First-principles data

At the r²SCAN level, K2BiAuO4 (space group P-1) shows a volume of 19.5 Å³/atom.